beta-N4Si3, -0.5% uniaxial strain parallel to [0001] by GFN1-xTB (tight binding) => calculated bandgap 4.81 eV [observed: unstrained N4Si3 (amorphous): band gap 5.0 eV (approximate value)]
Ni2Ge (Pnma), +0.5% biaxial strain in the (100) plane by PET-MAD-S 1.6 (machine-learned potential) => mean atomic volume 11.6 Å³ per atom
anatase O2Ti, -2.4% uniaxial strain parallel to [001] by PET-MAD-S 1.6 (machine-learned potential) => strain-induced change in total energy 2.502 meV atom⁻¹, uniaxial stress (tension positive) -2.924 GPa
O6Pb2TiZr (P4mm), (110) biaxial strain, ε = +2.4% by PET-MAD-S 1.6 (machine-learned potential) => mean atomic volume 14.1 Å³ per atom
Cl2CuF2Y (P4mm) by PBE+D3(BJ) => mean atomic volume 17.7 Å³ per atom
GeSSb2Te3, 2D slab by GGA-PBEsol (remark: doubtful) => E_vac − E_CBM 4.45 eV
δ-Al3Pd2 (P-3m1) by PW91 => N(E) within ~0.2 eV of E_F 0.243 states/eV per atom
BiBrO4SbY (I4/mmm), (001) biaxial strain, ε = -0.75% by PET-OMat-S (machine-learned potential) => mean atomic volume 17.1 Å³ per atom
ClI2K3 (P-3m1), (11-20) biaxial strain, ε = +2.4% by MACE-MPA-0 (machine-learned potential) => strain-induced change in total energy 3.166 meV atom⁻¹, half-trace of the in-plane stress tensor (compression negative) 0.503 GPa
C5Si4Sn (R3m), ε_biax = +2% in the (10-10) plane, all other strains zero by DFT-LDA (remark: doubtful: the gap is so narrow that the bands may be inverted) => CBM effective mass 0.31 m_0
MoSe4W (P-6m2), (0001) biaxial strain, ε = -1.2% by GFN1-xTB (tight binding) => lowest Γ-point phonon frequency excluding acoustic modes (imaginary reported as negative) 20.61 cm⁻¹
Cr2O10P2Rh (P2_1/c) by r²SCAN => maximum local spin moment 2.750 Bohr magnetons
CoFePdRh (Pmmm) by vdW-DF-cx => N(E) within ~0.2 eV of E_F 1.070 states/eV per atom, average band velocity magnitude at E_F 3.096 10⁵ m/s, spin polarization around the Fermi energy -24.55 %, maximum local spin moment 2.878 Bohr magnetons
Mo2STe3 (P3m1) by HSE => calculated smallest direct gap 0.961 eV
Fe5Co2Pt2Ni (P4/mmm), +1% uniaxial strain along [110] by r²SCAN => calculated bandgap 0.00 eV
WMoO5 (I4mm) by optB88-vdW => mean atomic volume 17.9 Å³ per atom